Calculated properties

According to r2SCAN+SOC, Y2ScHf3Ir6 in Immm has a density of states within about 0.4 eV of the Fermi level of 0.571 states/eV per atom.
According to HISS, La8Al2Sb2SeS3 in C2/m, No. 12 has a density of states within about 0.4 eV of the Fermi level of 0.349 states/eV per atom.
According to r²SCAN, MgPd4Zn2Ga in Cmmm, No. 65 has a density of states within about 0.4 eV of the Fermi level of 0.299 states/eV per atom and an energy relative to the P4/mmm order of -0.137 meV/atom.
At the rev-vdW-DF2 level, Hf3VSe8 in R-3m, No. 166 (remark: doubtful) shows a density of states within about 0.4 eV of the Fermi level of 0.378 states/eV per atom and a largest spin moment on one atom of 1.249 μB.
According to r2SCAN-L, SrCaPt6In4 in P6/mmm, No. 191 (remark: doubtful) has a density of states within about 0.4 eV of the Fermi level of 0.282 states/eV per atom.
According to r2SCAN+rVV10, Sc5Hf3N8 in R-3m, No. 166 has a density of states within about 0.4 eV of the Fermi level of 0.197 states/eV per atom.
According to revTPSS, InGa2NAs2 in P3m1, No. 156 has a density of states within about 0.4 eV of the Fermi level of 0.135 states/eV per atom.
At the PBEsol+SOC level, Cs2LiFeC6N6 in Fm-3m, No. 225 shows a density of states within about 0.4 eV of the Fermi level of 0.260 states/eV per atom, a largest spin moment on one atom of 0.865 μB and a largest orbital moment on one atom, in size of 0.100 μB.
At the r²SCAN level, Ba3Sc2Cr2As2O5 in I4/mmm shows a density of states within about 0.4 eV of the Fermi level of 0.258 states/eV per atom and a largest spin moment on one atom of 3.291 μB.
According to PBEsol, Mg2Ni10As3P in C2, No. 5 ((010) in-plane biaxial strain of +3%) has a density of states within about 0.4 eV of the Fermi level of 0.634 states/eV per atom, an energy relative to the unstrained cell of 14.24 meV/atom and a mean in-plane stress, positive in tension of 6.002 GPa.
At the PBEsol level, BaIrRhO6 in P312, No. 149 shows a density of states within about 0.4 eV of the Fermi level of 0.639 states/eV per atom.
At the PBEsol level, EuHg in R-3m, No. 166 shows a density of states within about 0.4 eV of the Fermi level of 3.368 states/eV per atom, a spin polarisation near the Fermi level of 80.24 %, a shear modulus (Hill average) of 9.36 GPa, a Young's modulus (Hill average) of 25.53 GPa, a highest zone-centre vibration of the computed cell of 102.4 cm⁻¹ and a largest spin moment on one atom of 6.928 μB.